Computed values

Q: What does transition-state theory on rev-vdW-DF2//r2SCAN+rVV10 give for the reaction O-H* + PH3 → O-PH2* + H2 on methyl-terminated amorphous SiO₂ with residual OH (2.8 Si-CH₃ and 1.4 OH per nm²), a model of SiOCH (10 Pa gas pressure, 1.45 nm² cell) (remark: not checked against measurements; one patch of a glass that a learned potential made; the slab may have a lower form)?
A: The log10(k_des/s⁻¹) of the gaseous product at 250 °C is 12.4.